| compound | space group | functional | partial DOS of Zr 4d states at E_F per eV and Zr atom | partial DOS of Pd 4d states at E_F per eV and Pd atom | partial DOS of Zn 3d states at E_F per eV and Zn atom |
|---|---|---|---|---|---|
| Zn₄PdZr₅ | P4/mmm | DFT (r2SCAN) | 0.62 | 0.33 | 0.006 |